First-principles data

Formula; Symmetry; Case; Functional; Average in-plane stress (tensile positive) [GPa]
TaWMo₄CuIr; Pmm2, #25; +3% isotropic strain within the (010) plane; DFT (r2SCAN); 14.14
LiAs₃O₈; C2/m, #12; +3% isotropic strain within the (001) plane; DFT (PBEsol); 6.175